B2GP-PLYP-D3(BJ)//ωB97X-D3(BJ) gives the gas-phase ion-pair formation e⁻ + GaMeCl2 → GaMeCl⁺ + Cl⁻ + e⁻ (remark: not checked against measurements) a thermochemical threshold energy at 0 K of 7.79 eV.

HISS gives O-deficient site (V_O) with added N close to the a-HfO2/a-InGaZn4O7 interface (2.7 Å into the amorphous InGaZn4O7 from interface 1) (remark: one site in one model; shallow levels aren't counted; includes a wider rearrangement of the stack) a stable charge with the Fermi level at the VBM of amorphous InGaZn4O7 of 3 e and a stable charge with the Fermi level at the CBM of amorphous InGaZn4O7 of -1 e.

HSE06 predicts that a zirconium-on-aluminum substitution in wurtzite aluminum nitride (in its lowest form at each charge) (remark: not checked against measurements) has a lowest principal value of the elastic dipole (positive if it expands the crystal) (charge +1, Fermi level at the valence band top) of 9.8 eV, a middle principal value of the elastic dipole (positive if it expands the crystal) (charge +1, Fermi level at the valence band top) of 9.8 eV and a highest principal value of the elastic dipole (positive if it expands the crystal) (charge +1, Fermi level at the valence band top) of 13.2 eV.

r2SCAN+rVV10 gives a C atom (in C3H7ClSi; bonded to 2 H, C and Si) of the adsorbed product of the step O-Si(nPr)Cl2* + H → O-Si(nPr)Cl* + HCl (earlier: Si(nPr)Cl3 binds at O-H and loses Cl as HCl) on silanol-terminated SiO2 (α-cristobalite, (101) face) with 4.9 single ≡Si–OH sites per nm² (coverage 0.61 per nm²) (remark: the product may have lower forms) a shortest bond length C-H of 1.09 Å, a longest bond length C-H of 1.10 Å, a bond length C-C of 1.53 Å, a bond length C-Si of 1.87 Å and a height above the adsorbate-free surface's top heavy atom of 2.0 Å.

B2GP-PLYP-D3(BJ)//ωB97X-D3(BJ) predicts that gaseous BH3 (name: borane) has a vertical ionization energy of 13.15 eV and an adiabatic ionization energy of 11.86 eV.

CCSD(T)//ωB97X-D3(BJ) gives electron-attachment-induced dissociation of gaseous GaH into H⁻ and a neutral gallium atom (remark: not checked against measurements) a thermochemical threshold energy at 0 K of 2.08 eV.

PBE0-D3(BJ)/SMD//B3LYP-D4 with 12 explicit outer waters gives the aqueous speciation reaction [TiCl(OH)3(H2O)2] + Cl⁻ + H⁺ = [TiOCl2(H2O)3] + H2O (remark: not checked against measurements, and ωB97M-V/SMD's mean absolute error on binding constants is 1.8 log units) a log10 of the equilibrium constant at 25 °C of 1.0.

unimolecular rate theory on ωB97M-V//PBE0-D3(BJ) predicts that gaseous HfCl3 (10 Pa in 100 Pa of N2) (remark: this method missed its lab check on main-group rates; spin-contaminated) has a log10 of an upper bound on the total one-step unimolecular decomposition rate in s⁻¹ (100 °C) of -53.6, a log10 of an upper bound on the total one-step unimolecular decomposition rate in s⁻¹ (200 °C) of -39.5, a log10 of an upper bound on the total one-step unimolecular decomposition rate in s⁻¹ (300 °C) of -30.4 and a log10 of an upper bound on the total one-step unimolecular decomposition rate in s⁻¹ (400 °C) of -24.1.